DFT results

Compound, Space group, Case, Theory, Remark, Result, experiment
wurtzite indium(III) antimonide, -, "(112̄0) surface, 7.0 Å thick film", r²SCAN, -, CBM depth below vacuum 4.2 eV, InSb (F-43m): electron affinity = 4.59 eV (300 K)
PbHgTe₂, P3m1, -, r2SCAN+D3(BJ), -, unit-cell parameter a 4.582 Å; c-axis lattice parameter 16.86 Å; ρ_calc 7.184 g/cm³; average nearest-neighbour interatomic distance 2.893 Å; mean layer spacing 8.427 Å, -
Mg2VBr6, P-31m, "Cd substituting for Mg, 1 in 6", BLYP, doubtful: it includes the strain energy of another functional's geometry, substitution energy E_sub 2.2 eV, -
Zr3Se4Te2, P3m1, "neutral Se vacancy (site 3 of 4), 36-atom cell, from the pure elements", rVV10, -, defect formation energy 3.6 eV, -
PtHgSn, F4̄3m, "(110) surface, 4.5 Å thick film", GGA-PBEsol, -, workfunction 4.6 eV, -
marcasite-type ruthenium diantimonide, Pnnm, "Sb_Ru⁰ center, biaxial ε∥ = -2.4% on (001), 24 atoms/cell", GGA-PBE, -, mean outward relaxation of the nearest neighbours around the defect 0.257 Å; largest atomic shift in the host crystal 0.378 Å, -
Li2Ag2Cl3Br, R3m, "(11-20) surface, 9.5 Å film", HSE06+D3(BJ), -, calculated Eg 3.8 eV, -
LiGaSSe, Pmn2₁, -, GGA-PBEsol, -, unit-cell parameter a 3.873 Å; b-axis length 8.292 Å; c-axis lattice parameter 5.406 Å; ρ_calc 3.590 g/cm³; average nearest-neighbour interatomic distance 2.345 Å; shortest interatomic distance 2.293 Å, -